First-principles data

3C-carborundum, Ba-on-Si substitution / DD-RSH-CAM / PL band width W(300 K) for hole capture by the 0 state: 0.46 eV
wurtzite BeO (space group P63mc), Ru on Be's site / DD-RSH-CAM / 300 K emission peak width (FWHM) for capture of a CBM electron by the +1 charge state: 0.92 eV
rutile stannic oxide, W-on-Sn substitution / DD-RSH-CAM / PL band width W(300 K) for hole capture by the +1 state: 0.68 eV
cubic diamond (carbon), Te at a substitutional site / hybrid DFT (HSE06) / PL band width W(300 K) for hole capture by the +1 state: 0.58 eV
α-Si3N4 (space group P31c), interstitial Cr / hybrid DFT (HSE06) (remark: a lower state may be missing; this method missed its lab check on levels) / 300 K emission peak width (FWHM) for capture of a CBM electron by the +2 charge state: 0.68 eV
ordered Ga0.125Al0.875N (space group Cm, No. 8), Si-on-N substitution, an ordered alloy, on the 2a site with 3 Al + 1 Ga neighbours at a mean 1.91 Å / DD-RSH-CAM (remark: this method missed its lab check on levels) / 300 K emission peak width (FWHM) for capture of a CBM electron by the 0 charge state: 0.57 eV
wurtzite aluminium nitride, Be-on-Al substitution / hybrid DFT (HSE06) (remark: not checked against measurements) / 300 K emission peak width (FWHM) for capture of a CBM electron by the 0 charge state: 0.70 eV
ordered Hf0.5Zr0.5O2 (space group P21, No. 4), C-on-Hf substitution, an ordered alloy / DD-RSH-CAM (remark: a charge may not be stable) / 300 K emission peak width (FWHM) for capture of a CBM electron by the +1 charge state: 0.75 eV
B-tantalum(V) oxide, In-on-Ta substitution / DD-RSH-CAM / 300 K emission peak width (FWHM) for capture of a CBM electron by the -1 charge state: 0.83 eV
yttrium aluminum nitride (YAl3N4) (space group Cm, No. 8), Ni interstitial, an ordered alloy / DD-RSH-CAM (remark: a lower state may be missing; this method missed its lab check on levels) / PL band width W(300 K) for hole capture by the +1 state: 0.65 eV
ordered Sc0.125Al0.875N (space group Cm, No. 8), Ag-on-Sc substitution, an ordered alloy / hybrid DFT (HSE06) / 300 K emission peak width (FWHM) for capture of a CBM electron by the -1 charge state: 0.52 eV